First-principles data

Ca2ZnAsN [#11] was studied in HSE06, where its theoretical energy band gap equals 1.45 eV.
In the lab, SbAsS3 (amorphous) shows an optical gap of 1.87 eV (film, 298 K, indirect allowed Tauc fit, after 532 nm laser illumination, optical transmission). SbAsS3 [#62] was studied in DD-RSH-CAM with spin-orbit coupling, where its theoretical energy band gap equals 1.91 eV.
Within HSE06, double perovskite Sr2GdRuO6 is found to have a theoretical energy band gap of 2.36 eV.
brownmillerite-type Ca2Al2O5 was studied in r2SCAN, where its theoretical energy band gap equals 4.34 eV.
Na2BaSi4 [#46] was studied in HSE06, where its theoretical energy band gap equals 1.55 eV.
SO2F2 [#92] was studied in r2SCAN+rVV10, where its theoretical energy band gap equals 6.96 eV.
Zn2GeSiN4 [#4] was studied in HSE06, where its theoretical energy band gap equals 4.13 eV.
Within r2SCAN, Cd2Zn2TeSe3 [#5] is found to have a theoretical energy band gap of 1.26 eV.
Within HSE06, Ba2Cu2ThTe5 [#12] is found to have a theoretical energy band gap of 0.73 eV.
Within HSE06, smithsonite (ZnCO3) is found to have a theoretical energy band gap of 5.83 eV.
SnRu15C64O64 [C2/m] was studied in r2SCAN+rVV10, where its theoretical energy band gap equals 0.26 eV.
Ag2CdZn3Ga2S8 [#1] was studied in an optimally tuned hybrid with spin-orbit coupling, where its theoretical energy band gap equals 3.18 eV.